{"compound": "Co3CuAl4(110) surface", "space_group": "P4/mmm", "system": "slab thickness = 8.0 Å", "method": "PBEsol", "E_vac − E_F [eV]": 4.9}
{"compound": "Zr3TiRh4", "space_group": "P4/mmm", "system": "Na(Zr) defect (12-fold site), site fraction 1/12", "method": "r2SCAN", "a [Å]": 3.146, "unit-cell parameter c [Å]": 13.57, "average distance from the dopant site to its 12 nearest neighbors [Å]": 2.972, "per-atom volume change ΔV/V_0 [%]": -0.527}
{"compound": "alpha-cristobalite SiO2", "space_group": "P41212", "system": "Nb substituting for Si, 25% Nb", "method": "r²SCAN+D3(BJ)", "net spin magnetic moment per cell [Bohr magnetons]": 1, "maximum atom-resolved spin moment [Bohr magnetons]": 0.432}
{"compound": "La6In2Al", "space_group": "P-62m", "system": "(10-10) surface, 21.9 Å film", "method": "mBEEF", "density of states N(E) averaged over approximately E_F ± 0.2 eV [states/eV per atom]": 1.357}
{"compound": "D019 Fe3Ga", "space_group": "P63/mmc", "system": "Ag(Fe) defect, 5.56% Ag-doped", "method": "HSE06", "density of states N(E) averaged over approximately E_F ± 0.4 eV [states/eV per atom]": 0.343, "spin polarization P close to the Fermi level [%]": -36.05, "net spin magnetic moment per cell [Bohr magnetons]": 45.98, "maximum atom-resolved spin moment [Bohr magnetons]": 2.974}
{"compound": "Nb2VMo(110) surface", "space_group": "Fm-3m", "system": "slab thickness = 4.5 Å", "method": "HSE06", "computed VBM–CBM gap [eV]": 0.0}
{"compound": "LaRuSi2(010) surface", "space_group": "P21/m", "system": "slab thickness = 6.1 Å", "method": "rev-vdW-DF2", "remark": "doubtful: it includes the strain energy of another functional's geometry", "specific surface energy [J/m^2]": 1.6}
{"compound": "Ra2Sn", "space_group": "Fm-3m", "method": "WC", "computed VBM–CBM gap [eV]": 0.0}